{"formula": "gaseous GeF2(OH)⁺", "case": "singlet, cation of: difluoro(hydroxo)germanium", "xc": "ωB97X-D3(BJ)", "zero point energy (ZPE) [eV]": 0.515, "lowest harmonic vibrational frequency [cm^-1]": 211, "largest harmonic wavenumber [cm^-1]": 3744}